## aqueous C4H16N3³⁺, singlet, protonated at amine N ×3; ligand, in any protonation state: diethylenetriamine
B3LYP-D4/C-PCM with no outer waters results
N–H bond length for the most positively charged H: 1.030 Å
zero-point energy: 604.1 kJ/mol

## [Cu(NH3)2]+ in aqueous media, linear coordination, spin singlet
B3LYP-D4/C-PCM with no outer waters results
N–H bond length for the most positively charged H: 1.025 Å
zero-point energy: 201.0 kJ/mol
harmonic Cu–ligand symmetric stretching frequency: 433 cm⁻¹
CN(Cu): 2

## [Cu(NH3)5]²⁺(aq), square pyramidal, doublet
B3LYP-D4/C-PCM with no outer waters results
N–H bond length for the most positively charged H: 1.024 Å
zero-point energy: 500.1 kJ/mol
harmonic Cu–ligand symmetric stretching frequency: 389 cm⁻¹
CN(Cu): 5

## H2NSO3⁻ in water, singlet; ligand, in any protonation state: sulfamate
B3LYP-D4/C-PCM with no outer waters results
N–H bond length for the most positively charged H: 1.023 Å
zero-point energy: 103.3 kJ/mol